| Compound | System | Functional | Remark | Harmonic wavenumber [cm-1] |
|---|---|---|---|---|
| Si(100)-(2×1)-H phase with all dimers doubly occupied as H–Si–Si–H | band of the scissor of CH2 bonded to two C (mixed with the antisymmetric deformation of CH3 bonded to C; one mode per cell) at the reacting site after the step Si-H* + Si(nPr)Cl3 → Si-Si(nPr)Cl2* + HCl, slab model with a cell area of 1.2 nm² | rev-vdW-DF2 | the product may have lower forms | 1427 |
| α-cristobalite SiO2(101) surface with 4.9 single silanol groups per nm² | band of the Si-O stretch of OH bonded to Si (mixed with the motion of the slab's own bonds; the lower in wavenumber of 2 such; one mode per cell) at the reacting site before the step O-Hf(C5H5)(NMe2)2* → O-HfH(C5H5)(NMe2)* + MeN=CH2 (earlier: HfCp(NMe2)3 binds at O-H and loses NMe2 as HNMe2), slab model with a cell area of 1.6 nm² | DFT (PBEsol) | such values missed their lab check in r2SCAN+rVV10 | 894 |